Calculated properties

InGaZnO4 in the amorphous state, O atom (bonded to 2 Ga and 1 Zn; 2.97 Å from the defect) at an O vacancy holding one H (charge +1; as H on metal; the missing O was bonded to 2 In, 1 Ga and 1 Zn; nearest metals In at 2.0 Å, Zn at 2.1 Å, Ga at 2.2 Å, In at 2.8 Å and Zn at 3.2 Å) | LAK on r2SCAN geometries (remark: such values missed their lab check; a learned potential made the glass) | quadrupole coupling C_Q of ¹⁷O: 3.53 MHz